Simulation summary

crystal; system; theory; closest N(ads)–Ru(surf) contact [Å]; r_max(C–C), adsorbate-internal bonds [Å]; adsorbate C–N bond length [Å]
(CH3)3CNH2 adsorbed on the (0001) face of ruthenium after preadsorption of 1.9 C5H4CH3 groups per nm²; slab cell with a surface area of 1.59 nm²; rev-vdW-DF2; 2.25; 1.54; 1.50